Si(100)-(2×1), with one H on each dimer atom, etch step (*Ge)2(*SiH)SiF + HF(g) + H2O(g) → (*Ge)(*SiH)SiF2 + *GeH + H2O(g) (HF breaking the Si-Ge back bond, with H2O as the proton's relay; Ge in place of two of the site's Si neighbours), 1.18 nm² cell
functional: r²SCAN+rVV10
remark: this method missed its lab check on barriers; a higher saddle may lie on the way; the saddle covers only a later part of the step; the saddle covers only part of the step
activation energy of the reverse reaction, measured from the adsorbed products: 1.23 eV

(101) surface of α-cristobalite SiO$_{2}$ bearing 2.4 trimethylsiloxy and 2.4 OH groups per nm², etch step (*O)Si(CH3)3 + FNO(g) → (*O)SiF(CH3)2 + CH3(NO)(g) (FNO replacing CH3), 1.63 nm² cell
functional: ωB97M-V//r²SCAN+rVV10
remark: r2SCAN+rVV10 missed its lab check on barriers; a lower path may exist; a structure isn't fully relaxed
activation energy of the reverse reaction, measured from the adsorbed products: 3.85 eV